First-principles data

a collision-limit estimate on r2SCAN-D4//PBE0-D3(BJ) run on gas-phase reaction Ti(NMe2)(OH)3 → Ti(NMe2)(OH)2 + OH (remark: not checked against measurements) finished: upper-limit estimate of log10(k_∞ / s⁻¹) at T = 200 °C = -32.7, upper-limit estimate of log10(k_∞ / s⁻¹) at T = 300 °C = -24.0, upper-limit estimate of log10(k_∞ / s⁻¹) at T = 400 °C = -17.8
a collision-limit estimate on PBE0-D3(BJ) run on gas-phase reaction GaCl3(OMe2) → GaCl3 + Me2O (remark: not checked against measurements) finished: upper-limit estimate of log10(k_∞ / s⁻¹) at T = 200 °C = 7.2, upper-limit estimate of log10(k_∞ / s⁻¹) at T = 300 °C = 9.1, upper-limit estimate of log10(k_∞ / s⁻¹) at T = 400 °C = 10.3
a collision-limit estimate on ωB97M(2)//PBE0-D3(BJ) run on gas-phase reaction BMe2(SiH3) → BMe2 + SiH3 (remark: not checked against measurements) finished: upper-limit estimate of log10(k_∞ / s⁻¹) at T = 200 °C = -21.0, upper-limit estimate of log10(k_∞ / s⁻¹) at T = 300 °C = -14.2, upper-limit estimate of log10(k_∞ / s⁻¹) at T = 400 °C = -9.5
a collision-limit estimate on ωB97M-V//PBE0-D3(BJ) run on gas-phase reaction Zr(MeCp)(NEt2)3 → Zr(MeCp)(NEt2)2 + NEt2 (remark: not checked against measurements) finished: upper-limit estimate of log10(k_∞ / s⁻¹) at T = 200 °C = -16.6, upper-limit estimate of log10(k_∞ / s⁻¹) at T = 300 °C = -10.0, upper-limit estimate of log10(k_∞ / s⁻¹) at T = 400 °C = -5.5
a collision-limit estimate on ωB97M-V//PBE0-D3(BJ) run on the gas-phase reaction Hf(SiMe3)4 → Hf(SiMe3)3 + SiMe3 (remark: not checked against measurements) finished: upper-limit estimate of log10(k_∞ / s⁻¹) at T = 200 °C = -9.0, upper-limit estimate of log10(k_∞ / s⁻¹) at T = 300 °C = -3.9, upper-limit estimate of log10(k_∞ / s⁻¹) at T = 400 °C = -0.3
a collision-limit estimate on ωB97M(2)//PBE0-D3(BJ) run on the gas-phase reaction TeH(hmds) → TeH + hmds, hmds: bis(trimethylsilyl)amido (remark: not checked against measurements; spin-orbit coupling is treated only roughly) finished: upper-limit estimate of log10(k_∞ / s⁻¹) at T = 200 °C = -7.6, upper-limit estimate of log10(k_∞ / s⁻¹) at T = 300 °C = -3.0, upper-limit estimate of log10(k_∞ / s⁻¹) at T = 400 °C = 0.1
a collision-limit estimate on PBE0-D3(BJ) run on gas-phase reaction GaEt3(OH2) → GaEt3 + H2O (remark: not checked against measurements) finished: upper-limit estimate of log10(k_∞ / s⁻¹) at T = 200 °C = 12.9
a collision-limit estimate on CCSD(T)//PBE0-D3(BJ) run on gas-phase reaction GeH3(nPr) → GeH3 + nPr (remark: not checked against measurements) finished: upper-limit estimate of log10(k_∞ / s⁻¹) at T = 200 °C = -15.9, upper-limit estimate of log10(k_∞ / s⁻¹) at T = 300 °C = -9.8, upper-limit estimate of log10(k_∞ / s⁻¹) at T = 400 °C = -5.5